Relaxed structures from a DFT study of the aqueous equilibrium [Pd(H2O)4]²⁺ + I⁻ ⇌ [PdI(H2O)3]⁺ + H2O

They can include metastable forms and fragments. Learned potentials proposed many of the starting structures.

A dissolved species (6 H, 1 I, 3 O and 1 Pd atoms, charge +1, singlet), relaxed in B3LYP-D4 in a continuum of water:
11
pbc="F F F"
Pd 0.2 -0.253 -0.092
I 1.643 -2.249 -0.951
O 1.791 1.038 -0.165
O -1.503 -1.387 0.017
O -0.944 1.382 0.694
H 2.493 0.793 -0.795
H -1.816 -1.722 -0.844
H -1.903 1.233 0.613
H -1.424 -2.17 0.592
H 2.231 1.118 0.702
H -0.767 2.217 0.227

A dissolved species (6 H, 1 I, 3 O and 1 Pd atoms, charge +1, singlet), relaxed in B3LYP-D4 in a continuum of water:
11
pbc="F F F"
Pd -0.239 -0.321 -0.185
I -2.274 -1.545 -1.269
O -1.218 -0.143 1.605
O 0.865 -0.556 -1.896
O 1.453 0.683 0.66
H -1.441 0.786 1.806
H -2.058 -0.634 1.669
H 1.613 0.07 -1.923
H 0.377 -0.422 -2.729
H 1.599 0.432 1.589
H 1.324 1.649 0.674

A dissolved species (6 H, 1 I, 3 O and 1 Pd atoms, charge +1, singlet), relaxed in B3LYP-D4 in a continuum of water:
11
pbc="F F F"
Pd 0.396 -0.167 -0.178
I 2.051 -1.561 -1.638
O -0.347 0.786 -1.832
O 1.166 -0.989 1.535
O -0.929 0.972 1.057
H -1.838 0.623 1.032
H 1.238 -1.961 1.526
H -1.32 0.725 -1.873
H -1.001 1.895 0.753
H -0.025 0.448 -2.688
H 0.608 -0.772 2.305

A dissolved species (6 H, 1 I, 3 O and 1 Pd atoms, charge +1, singlet), relaxed in B3LYP-D4 in a continuum of water:
11
pbc="F F F"
Pd 0.201 -0.305 -0.316
I 1.988 -1.57 -1.74
O -0.659 0.451 -2.016
O 0.938 -1.117 1.414
O -1.29 0.743 0.804
H -0.921 1.514 1.271
H 0.919 -0.472 2.146
H -0.037 0.869 -2.638
H -1.683 0.186 1.499
H -1.314 1.139 -1.792
H 1.857 -1.438 1.368

A dissolved species (6 H, 1 I, 3 O and 1 Pd atoms, charge +1, singlet), relaxed in B3LYP-D4 in a continuum of water:
11
pbc="F F F"
Pd 0.36 -0.153 -0.181
I 1.928 -1.615 -1.671
O -0.457 0.781 -1.81
O 1.173 -0.969 1.516
O -0.897 1.041 1.079
H -1.689 0.551 1.365
H 1.212 -1.943 1.519
H -1.212 0.286 -2.18
H -1.237 1.822 0.607
H 0.157 0.921 -2.555
H 0.662 -0.722 2.31

A dissolved species (6 H, 1 I, 3 O and 1 Pd atoms, charge +1, singlet), relaxed in B3LYP-D4 in a continuum of water:
11
pbc="F F F"
Pd 0.384 -0.182 -0.179
I 2.031 -1.591 -1.636
O -0.362 0.761 -1.838
O 1.153 -1.001 1.536
O -0.941 0.952 1.062
H -1.876 0.787 0.846
H 1.217 -1.974 1.53
H -1.335 0.704 -1.872
H -0.816 1.91 0.94
H -0.047 0.413 -2.692
H 0.593 -0.778 2.303

A dissolved species with 12 outer waters (30 H, 1 I, 15 O and 1 Pd atoms, charge +1, singlet), relaxed in B3LYP-D4 in a continuum of water:
47
pbc="F F F"
Pd -1.009 -0.379 -0.901
I 0.169 -2.119 -2.471
O -1.28 0.944 -2.431
O -0.777 -1.579 0.732
O -1.863 1.111 0.352
H -2.278 0.788 1.211
H -0.099 -2.325 0.678
H -1.29 0.59 -3.368
H -2.548 1.63 -0.151
H -0.529 1.627 -2.361
H -0.461 -1.007 1.505
O 3.148 -1.826 1.46
H 2.97 -1.05 0.871
H 4.067 -2.087 1.296
O 0.045 -0.047 2.701
H 0.432 0.718 2.232
H 0.787 -0.467 3.21
O 1.036 -3.474 0.884
H 1.863 -2.961 1.062
H 1.201 -3.939 0.049
O 3.113 1.634 -2.54
H 3.16 1.003 -3.275
H 3.013 1.077 -1.735
O 2.094 -1.323 3.931
H 2.672 -0.756 4.464
H 2.6 -1.511 3.104
O 0.605 2.686 -2.02
H 1.48 2.353 -2.333
H 0.667 2.617 -1.043
O 2.396 0.186 -0.235
H 1.774 -0.361 -0.746
H 1.824 0.859 0.197
O 0.633 2.14 0.813
H 0.716 2.951 1.337
H -0.331 1.955 0.725
O -3.488 2.331 -1.387
H -3.41 3.296 -1.442
H -2.836 1.984 -2.031
O -2.741 0.272 2.693
H -3.06 -0.634 2.472
H -1.814 0.138 2.984
O -1.452 0.1 -4.939
H -0.767 -0.543 -5.186
H -1.347 0.831 -5.57
O -3.337 -2.239 1.661
H -2.433 -2.188 1.281
H -3.318 -3.004 2.257
